Simulation summary

MACE-MPA-0 (machine-learned potential) predicts that MnFeNi6 (space group Cmmm) (+1.5% biaxial strain in the (001) plane) has an energy relative to the unstrained cell of 4.178 meV/atom and a mean in-plane stress, positive in tension of 3.797 GPa. SevenNet-0 (machine-learned potential) predicts that hcp cobalt metal (space group P6$_3$/mmc) (+2.4% equibiaxial strain in (0001)) has an energy relative to the unstrained cell of 9.579 meV/atom and a mean in-plane stress, positive in tension of 6.075 GPa. SevenNet-0 (machine-learned potential) gives Er$_2$CuAl$_3$ (space group R$\bar{3}$m) (+1.6% strain along the [0001] axis, no transverse cell relaxation) an energy relative to the unstrained cell of 2.125 meV/atom and a uniaxial stress, positive in tension of 2.207 GPa. PBE predicts that HfZrN (space group Cmmm) (-0.8% equibiaxial strain in (100)) (remark: doubtful: it includes the strain energy of another functional's geometry) has an energy relative to the unstrained cell of 8.156 meV/atom. MEAM (force field) predicts that MnCo (space group P$\bar{6}$m2) (-1.5% [0001] uniaxial strain) has an energy relative to the unstrained cell of 1.522 meV/atom and a uniaxial stress, positive in tension of -2.825 GPa. rev-vdW-DF2 predicts that Sn$_2$BiSb$_3$Te$_8$ (space group Cm) (+0.75% equibiaxial strain in (100)) has an energy relative to the unstrained cell of 0.720 meV/atom and a mean in-plane stress, positive in tension of 0.473 GPa. PBEsol+D3(BJ) predicts that an isolated sheet of copper monoiodide (+3% in-plane uniaxial strain perpendicular to the shortest lattice vector) has an energy relative to the unstrained cell of 3.701 meV/atom and a uniaxial stress, positive in tension of 1.093 N/m. MACE-MPA-0+D3(BJ) (machine-learned potential) gives B$_3$N$_2$P (space group Cm) (+2.4% [010] uniaxial strain) (remark: doubtful: it relaxed to a cell whose proportions differ from the given one's by over 8%) an energy relative to the unstrained cell of 3.498 meV/atom and a uniaxial stress, positive in tension of 6.121 GPa.